crystal; symmetry; case; method; change of the net moment by a vacancy [μB]
HfMo2O8; P-31c; neutral v_O; r²SCAN+U; 2
Na2FeAlO4; C2221; neutral v_O; r²SCAN+U; 0.00
PbAs2O6; P-31m; neutral v_O; HSE06 hybrid DFT; 0.00
Zr4SiN2; Cmcm; neutral v_N; r2SCAN meta-GGA; 0.00
Cu3Ta7O19; P63/m; neutral v_O; r2SCAN meta-GGA; 0.00
Hg2Zn2TeSe3; C2; neutral v_Hg; r²SCAN+rVV10; 0.65
BaCoN; P4/mmm; neutral N vacancy; r2SCAN meta-GGA; 0.00
MnRu2Ga3; P4/mmm; neutral v_Mn; r2SCAN meta-GGA; 4.05
Mo4SiSe8; F-43m; neutral v_Mo; r²SCAN+rVV10; 0.00
BaAg3ZnTa3O12; R-3; neutral v_O; r2SCAN meta-GGA; -2.05
Ca6Bi2S9; C2/c; neutral v_S; r2SCAN meta-GGA; 0.00
Lu2CdSe4; Imma; neutral v_Se; r²SCAN+rVV10; 0.00
NiIr4Ga3; I4/mmm; neutral v_Ni; r2SCAN meta-GGA; -1.28
Sr4As2Te; I-42d; neutral v_Te; r²SCAN+rVV10; 0.00
Ba3SiTeSe4; I4/mcm; neutral v_Te; r2SCAN meta-GGA; 0.88
Ca2AlNbO6; P21/c; neutral O vacancy; r2SCAN meta-GGA; 0.00
KBa2BiI2; R-3m; neutral v_I; r²SCAN+rVV10; 1
Sr3LaSbTe2Se; R3m; neutral Se vacancy; r²SCAN+rVV10; 0.00
Ca3Mg2As2Te2; R-3m; neutral Te vacancy; r²SCAN+rVV10; 0.00
ScTi5N4; C2/m; neutral v_N; r2SCAN meta-GGA; 0.00
CaPb2S3; C2/m; neutral v_S; r²SCAN+rVV10; 0.00
Yb2AlTaO6; P21/c; neutral v_Ta; r2SCAN meta-GGA; 5
L10 AgSbTe2; -; neutral v_Te; r²SCAN+rVV10; 0.00
CaInN; P63mc; neutral v_N; r2SCAN meta-GGA; 0.00